Simulation summary

Within PBEsol ΔSCF on r2SCAN+rVV10 geometries, a surface Zr atom (bonded to 6 O, and to C of the adsorbate; 0.9 Å below the adsorbate-free surface's top heavy atom) beside intact adsorbed GaEt3 on clean monoclinic ZrO₂(1̄11) slab (at a coverage of 0.75/nm²) (remark: its lab check passed, but had no case like this; its calibration, in a metal, may not carry over; less sure for a transition metal in a compound) is found to have an EB(Zr 3d5/2) (adsorbate-free surface E_vac = 0, calibrated to one experimental line) of 186.40 eV.